Computed values

A gain peak (mostly the Si-H stretch of SiH bonded to four Si) in the infrared difference spectrum (after less before, reacting groups only, field normal to the surface, 20 cm-1 line width) of the step Si2H6(g) → Si2H5* + H* (at an adatom and the nearest rest atom (bare Si and bare Si)) on clean Si(111)-2×2 with adatoms (simulation cell of 1.5 nm²) was studied in r2SCAN+rVV10 (remark: the product may have lower forms), where its harmonic frequency equals 2119 cm⁻¹.

A gain peak (mostly the O-H stretch of OH bonded to Si) in the infrared difference spectrum (after less before, reacting groups only, field normal to the surface, 20 cm-1 line width) of the step O-H* + Hf(OMe)4 → O-Hf(OMe)3* + MeOH on α-cristobalite SiO2(101) with 4.9 single silanols per nm² (1.6 nm² cell) was studied in r2SCAN+rVV10 (remark: such values missed their lab check in r2SCAN+rVV10; the product may have lower forms), where its harmonic frequency equals 3807 cm⁻¹.

The band of the bend of NH bonded to two Si (one mode per cell) at the reacting site before the step N-MoF5* + N2H4 → N-MoF4(NHNH2)* + HF (earlier: MoF6 binds at N-H and loses F as HF; one surface proton had also moved) on β-Si3N4(0001) functionalized with NH2 at 6.0/nm² and NH at 6.0/nm² (simulation cell of 1.5 nm²) was studied in rev-vdW-DF2 (remark: such values missed their lab check in r2SCAN+rVV10), where its harmonic frequency equals 1201 cm⁻¹.

Within r2SCAN+rVV10, the band of the rock of CH3 bonded to O (6 modes per cell) at the reacting site after the step O-H* + Hf(OMe)4 → O-Hf(OMe)3* + MeOH on hydroxylated monoclinic HfO2(-111) with terminal and bridging OH densities of 2.3 and 2.3 nm⁻² respectively (simulation cell of 1.3 nm²) (remark: such values missed their lab check in r2SCAN+rVV10; the product may have lower forms) is found to have an intensity-weighted centroid of the harmonic frequencies of 1197 cm⁻¹ and a vibrational wavenumber in the harmonic approximation with hydrogen exchanged for deuterium of 931 cm⁻¹.

Ge on Ga's site next to Li on Ga's site in wurtzite GaN (P63mc) (charge -1, Cs symmetry, local vibrational mode: the highest of 8, mostly of atoms other than the defect's Li) was studied in r²SCAN (remark: may lie within the host's longitudinal optical band), where its harmonic vibrational frequency equals 775 cm⁻¹ and its harmonic wavenumber after ¹⁴N → ¹⁵N isotope substitution at an N site 2.08 Å from the defect Li atom equals 760 cm⁻¹.

Within PBEsol at r2SCAN's lattice, Ca on Al's site next to interstitial H in alpha-Al2O3 (R-3c) (charge +1, C1 symmetry, local vibrational mode: the 2nd highest of 3, a bend or wag of H across its bond to O) is found to have a harmonic vibrational frequency of 1386 cm⁻¹.

The H_i defect in 3C-CSi (F-43m, cubic) (3C polytype, charge -1, Td symmetry, local vibrational mode: the only one, 3-fold degenerate) was studied in r²SCAN, where its harmonic vibrational frequency equals 1445 cm⁻¹, its ω_harm (reduced displacement set for functional comparison) equals 1449 cm⁻¹ and its harmonic vibrational frequency of the deuterated defect (H → D) equals 1068 cm⁻¹.

Within rev-vdW-DF2, the band of the bend of OH bonded to two Zr (the higher in wavenumber of 2 such; 6 modes per cell) on hydroxylated m-ZrO2(-111) surface at a bridging OH coverage of 4.5 nm⁻² (simulation cell of 1.3 nm²) (remark: such values missed their lab check in r2SCAN+rVV10) is found to have an intensity-weighted centroid of the harmonic frequencies of 762 cm⁻¹.

gaseous HfHF (name: fluorohydridohafnium) was studied in ωB97X-D3(BJ), where its harmonic frequency ω_1 (of 3 modes, lowest first) equals 352 cm⁻¹, its harmonic frequency ω_2 (of 3 modes, lowest first) equals 653 cm⁻¹ and its harmonic frequency ω_3 (of 3 modes, lowest first) equals 1706 cm⁻¹.